DFT-PBEsol gives InGaO$_{3}$ in R3c an energy of mixing from In2O3 and Ga2O3 in the R-3c structure of 21.15 meV/atom.